First-principles data

Calculations on V4ZnAlC2 [P-6m2] with DFT-HSE06 yield a density of states within about 0.2 eV of the Fermi energy of 0.450 states/eV per atom. With BEEF-vdW, we obtain for As1 Ni5 Si1 [P4/mmm] (constrained to the Ni<sub>5</sub>GaAs lattice) a density of states within about 0.2 eV of the Fermi energy of 0.640 states/eV per atom. Calculations on C1 Si7 Sn2 [R3m] (ε<sub>biax</sub> = +1.5% in the (0001) plane) with DFT-PBEsol yield a density of states within about 0.2 eV of the Fermi energy of 0.112 states/eV per atom, a strain-induced change in total energy of 4.894 meV/atom and an avg. in-plane stress (+ = tension) of 2.520 GPa. Calculations on Cd1 N1 Zr2 [R-3m] (constrained to the MgZr<sub>2</sub>N lattice) with DFT-PBEsol yield a density of states within about 0.2 eV of the Fermi energy of 0.655 states/eV per atom, a mean magnitude of the group velocity on the Fermi surface of 3.619 10⁵ m/s, a Drude ħω_p (rms average over x, y and z) of 4.100 eV, an in-plane Drude plasma frequency of 4.313 eV, a Drude plasma frequency for light polarized along c of 3.638 eV and a ρ<sub>0λ</sub> averaged over transport directions of 12.80 10⁻¹⁶ Ω m².